Simulation summary

r²SCAN+SOC run on monoclinic NbTa2C3 in C2/m, phosphorus replacing carbon (site 2 of 2), 1 out of 15 (remark: doubtful: it includes the strain energy of another functional's geometry) finished: substitution energy = 1.76 eV
PBE run on cubic K3CsBr4 in Im-3m, sulfur replacing bromine, 1 out of 16 finished: substitution energy = 2.95 eV
MACE-MPA-0 (machine-learned potential) run on tetragonal Ga5CoY in P4/mmm, iron replacing cobalt, 1 out of 4 finished: substitution energy = 0.48 eV
BLYP run on orthorhombic AlBN2 in Pmc2_1, zinc replacing boron, 1 out of 16 (remark: doubtful: it includes the strain energy of another functional's geometry) finished: substitution energy = 3.44 eV
PBE run on tetragonal CuCaO2 in P4/mmm, strontium replacing calcium, 1 out of 8 finished: substitution energy = 0.33 eV
MACE-MPA-0 (machine-learned potential) run on rutile-type SiO2, aluminum replacing silicon, 1 out of 16 finished: substitution energy = -0.05 eV
RPBE run on trigonal AlGaN2 in P3m1, carbon replacing nitrogen (site 3 of 6), 1 out of 24 (remark: doubtful: it includes the strain energy of another functional's geometry) finished: substitution energy = 4.08 eV
LDA run on MgSn2SSe2 in P-3m1, N substituting for S, 1 in 4 (remark: doubtful: it includes the strain energy of another functional's geometry) finished: substitution energy = 2.46 eV
rSCAN run on trigonal GaIn5N4As2 in P31m, silicon replacing arsenic, 1 out of 6 (remark: doubtful: it includes the strain energy of another functional's geometry) finished: substitution energy = 1.92 eV
PBEsol run on V2AlC MAX phase in P63/mmc, P substituting for C, 1 in 8 (remark: doubtful) finished: substitution energy = 1.97 eV
PET-OMat-S (machine-learned potential) run on rhombohedral Nb3Ta2C5 in R-3m, bismuth replacing tantalum, 1 out of 8 finished: substitution energy = 7.59 eV
PBE run on rhombohedral K4Cl3Br in R-3m, barium replacing potassium (next to 6 Cl), +1% biaxial strain in the (0001) plane (cubic {111}), 1 in 16 substituted (remark: doubtful: it includes the strain energy of another functional's geometry) finished: substitution energy = 1.01 eV